compound & symmetry & system & functional & remark & result \\
\hline
(001) BiZn surface & Pbca & 8.3 Å film & r2SCAN+D3(BJ) & - & ionization potential (IP) 4.21 eV \\
InSb & I-4m2 & Pb substituting for In, under +1.5% of biaxial strain in the (001) plane, 25% Pb & PBEsol & doubtful & cell length c 6.678 Å \\